With r²SCAN with semicore states, we obtain for an O atom (bonded to 1 In and 3 Zn at 1.96 to 2.13 Å) in amorphous In-Zn oxide (In:Zn = 1:3) (defect-free, quenched sample 7) (remark: such values missed their lab check; a learned potential made the glass) an electric quadrupole coupling constant C_Q of the O-17 nucleus of 3.33 MHz.

With r²SCAN+rVV10, we obtain for F-for-H exchanged 4H-SiC(0001̄) (9.2 per nm²) starting from one H on every top C (0.98 nm² supercell) (remark: a rebuilt layer, which a real surface needn't reach; from a provisional projection; on the hexagonally stacked one of this polytype's two terraces; this coverage is unstable against its neighbours, or a lower structure was missed) an initial-state average ICOHP of the back bonds to C left unbroken, for surface Si that gains 1 added F neighbours of -7.27 eV and a back-bond strength as mean ICOHP after modification, intact Si–C bonds of surface Si bonded to 1 added F of -7.28 eV.

With r2SCAN meta-GGA, we obtain for the Ru_Mo–Ru_Mo defect pair in Mo (Im3̄m, #229) (supercell, N_sites = 108) a Ru–Ru distance in the lowest-energy configuration found of 2.92 Å.

Calculations on a Bi_Hf center in 1T-HfS₂ (P3̄m1, #164) (μi = μi(pure element) for every species) with r²SCAN+rVV10 with HSE06 band edges (remark: not checked against measurements) yield a defect formation enthalpy with the Fermi energy at midgap of 4.88 eV and a lowest-formation-energy charge state at midgap of -1 e.

With PBEsol on HSE06 geometries, we obtain for interstitial H (charge -1; 1.1 Å into the orthorhombic HfO2 from the interface; nearest its centre are H at 0.0 Å, Hf at 2.0 Å and Hf at 2.0 Å) in a stack of orthorhombic-phase (100) HfO₂ on top of a-SiO₂ (remark: atoms' shifts narrowly missed their lab check; one small model of the interface) a defect-induced Hf 4f XPS binding energy shift in the initial-state approximation for the one atom of the lower-valued of 2 types located 2.0 Å from the center of the defect of -0.52 eV, an initial-state Hf 4f BE shift due to the defect for the atom with the higher of 2 distinct values 2.0 Å from its center of -0.32 eV, a defect-induced O 1s XPS binding energy shift in the initial-state approximation for the one atom of the lower-valued of 2 types located 2.2 Å from the center of the defect of -0.51 eV, an initial-state O 1s BE shift due to the defect for the atom with the higher of 2 distinct values 2.2 Å from its center of -0.28 eV, a defect-induced initial-state O 1s core-level shift for one atom 2.3 Å from the defect center of -0.25 eV and a defect-induced O 1s XPS binding energy shift in the initial-state approximation for the one atom of the lower-valued of 2 types located 2.5 Å from the center of the defect of -0.43 eV.

Calculations on a surface Ir atom (bonded to 9 Ir, and to O of the adsorbate; 0.1 Å above the adsorbate-free surface's top heavy atom; one of 3 alike) beside the adsorbed product of the step OMe* → O* + CH3* (earlier: OMe is adsorbed alone) on pristine Ir(111) (adsorbed at a surface density of 0.98 × 10¹⁴ per cm²) with r²SCAN+rVV10 (remark: the product may have lower forms) yield a length of the shortest iridium–iridium bond of 2.67 Å, a length of the longest iridium–iridium bond of 2.78 Å and a substrate–adsorbate bond distance d(Ir–O) of 2.04 Å.

Calculations on the band of the O-H stretch of OH bonded to In (one mode per cell) at the reacting site after the step In-O-H* + HfCl4 → In-O-HfCl3* + HCl (earlier: InMe3 binds at O-H and loses Me as CH4, then H2O replaces the grafted group's Me with OH, releasing CH4 (twice)) on hydroxylated α-cristobalite SiO₂(101) (single silanols, 4.9 OH/nm²) (1.6 nm² surface cell) with rev-vdW-DF2 (remark: the product may have lower forms) yield a ⟨d⟩ of the stretching bonds of 0.972 Å.

With rev-vdW-DF2//r²SCAN+rVV10, we obtain for the reaction Br* + H* → HBr(g) (recombinative desorption) at two top atoms that face each other across a trough (Ge-Br and Ge-H) on otherwise H-covered Si(110) (1.25 nm² cell) (remark: not checked against measurements) an energy of reaction to the separated products of 2.45 eV.

Calculations on a V_O-S_O pair in monoclinic Ga₂O₃ (3-fold Ga-coordinated O site (mean distance 1.91 Å) and 3-fold Ga-coordinated O site (mean distance 1.91 Å), total magnetic moment 1 μB for q = +1 and 0 μB for q = 0, metastable configuration for q = 0) with HSE06 hybrid DFT (remark: one charge is never the lowest (negative U)) yield a (+1/0) defect level above the top of the valence band of 2.96 eV and a (+1/0) defect level below the bottom of the conduction band of 1.25 eV.

With ωB97M-V//r²SCAN+rVV10, we obtain for EtSH adsorbed on Ge(111), with one H on each top Ge atom (intact molecule, surface coverage 0.80 nm^-2) (remark: not checked against measurements) an energy of adsorption, negative when adsorption is favorable of -0.32 eV.

With r2SCAN meta-GGA, we obtain for F on N's site with added H near the interface of SiO2 on the polar faces of GaN (3.2 Å into the GaN from interface 1, the Ga face, (0001), of GaN against SiO2) (remark: one site in one model; not checked against measurements) a hydrogen binding energy referenced to the isolated atom (Fermi energy at the center of the GaN bandgap, positive if favorable) of 1.85 eV and an Eb vs. free H atom (EF = Ec of GaN, > 0 if bound) of 2.19 eV.

With LC-ωPBE-D3(BJ)/SMD//B3LYP-D4, we obtain for aqueous cleavage of the Hf-O bond in Hf(OH)₃-OAl(OH)₂(H₂O) (cluster model of doped or mixed HfO₂) by H₂O₂ with its O-O bond intact (3 additional explicit waters, etchant concentration 1 mol/L, via initial coordination of the entering group to the metal) (remark: this method missed its lab check; the change with temperature is unreliable; the metal has fewer neighbors than in many solids, so may react far more easily than its film; the metal may hold too few waters; ωB97M-V's barriers on metals are below measured ones; forms with a further bridge, which can be much lower, were left out) a base-10 logarithm of the per-bond Eyring rate in s⁻¹ at 80 °C and an etchant concentration of 1 mol L⁻¹ of 5.8.